DFT results

BaZnOS (P3m1), (11-20) surface, 6.0 Å film
functional: HSE12
ionization potential: 5.31 eV